When an ordered alloy with S substituting for 1 of 8 P atoms in indium monophosphide (InP) (space group F-43m) (electrically neutral F-43m cell of In8P7S, shear loading along [11-2] on (111), fully relaxed apart from the imposed shear) is calculated with DFT-r2SCAN, the separation of the indium–phosphorus neighbours most extended by the load when sheared to 38.5% strain is 2.616 Å, the separation of the indium–phosphorus neighbours most extended by the load when sheared to 42% strain is 2.626 Å, the separation of the indium–phosphorus neighbours most extended by the load when sheared to 43.9% strain is 2.634 Å, the separation of the indium–phosphorus neighbours most extended by the load when sheared to 45.5% strain is 2.641 Å, the separation of the indium–phosphorus neighbours most extended by the load when sheared to 47.2% strain is 2.649 Å and the separation of the indium–phosphorus neighbours most extended by the load when sheared to 49% strain is 2.658 Å.